{"compound": "SiHCl3/bixbyite-Y2O3(111) (clean surface)", "system": "coverage 0.52 per nm², reacted: split into SiHCl2 (on O) and Cl (on Y), 1 Si-Cl bond opened", "method": "rev-vdW-DF2//r2SCAN+rVV10", "remark": "not checked against measurements; other products may be lower", "reactive adsorption energy from the gas (negative if exothermic) [eV]": -3.61}
{"compound": "amorphous 1:1:2 indium-gallium-zinc oxide", "system": "Zn atom (bonded to 4 O; 3.88 Å from the defect) at an O vacancy holding two H (charge +2; as one H on metal and a hydroxyl; the missing O was bonded to 2 In and 2 Zn; nearest metals Zn at 1.8 Å, In at 2.1 Å, In at 2.4 Å, Zn at 3.0 Å and Ga at 3.4 Å)", "method": "HSE06 on r2SCAN geometries", "remark": "such values missed their lab check; a learned potential made the glass", "quadrupole coupling C_Q of ⁶⁷Zn [MHz]": -5.0}
{"compound": "reaction cyclo[CH(SiCl3)CHCHCHCH]* → cyclo[CH(SiCl2)CHCHCHCH]* + Cl* on Ni/Si-terminated NiSi(010) (axes b < a < c)", "method": "r2SCAN+rVV10//rev-vdW-DF2", "remark": "not checked against measurements", "reaction energy (each species adsorbed separately) [eV]": -1.08}
{"compound": "the second transition state in the aqueous cleavage of the Ge-F bond of Ge(OH)3-F by OH⁻", "system": "3 further explicit waters, etchant at 1 mol/L, associative path; at this point: Ge-F breaks", "method": "B3LYP-D4/C-PCM", "Ge-F distance (bond to the leaving group) [Å]": 2.422, "magnitude of the imaginary frequency [cm-1]": 126}